Computed values

With r2SCAN meta-GGA, we obtain for Ca₂CdPSb (space group Cmc2₁) (uniaxial strain ε = +1% along [100]) an a-axis lattice constant of 4.413 angstrom, a unit cell dimension b of 16.26 angstrom, a c-axis lattice parameter of 7.576 angstrom, a ρ of 4.219 g/cc, a ⟨dNN⟩ of 2.796 angstrom and a minimum first-shell distance around Ca of 2.854 angstrom. Calculations on VSn₃S₅Se₃ (space group Cm) with r2SCAN meta-GGA yield a formation energy per atom of -0.5 eV/atom. Calculations on Mg₃Pd₄Cd₂ (space group P-3m1) with MACE-MPA-0 (machine-learned potential) yield a volume per atom of 17 A^3/atom. Calculations on SiGe7 (space group P-4m2) (-1.5% uniaxial strain along [001]) with r2SCAN meta-GGA yield an a-axis lattice constant of 4.006 angstrom, a c-axis lattice parameter of 11.10 angstrom, a ρ of 5.003 g/cc, a ⟨dNN⟩ of 2.431 angstrom, a minimum first-shell distance around Ge of 2.410 angstrom and a first-shell Ge bond distance (max.) of 2.448 angstrom. With HSE06 hybrid DFT, we obtain for KBa₂BiO₅ (space group Immm) (-0.5% (010) biaxial strain) a calculated bandgap energy of 3.1 eV. With HSE06 hybrid DFT, we obtain for MgLa₃N (space group Pmmm) (-1% (010) biaxial strain) a calculated bandgap energy of 0.0 eV. With vdW-DF2, we obtain for ZrNb2Mn (space group P4/mmm) (+3% uniaxial strain along [110]) a volume per atom of 19 A^3/atom. With DFT (PBEsol), we obtain for Ag₄Ru₅ (space group I4/mmm) a formation energy per atom of 0.2 eV/atom.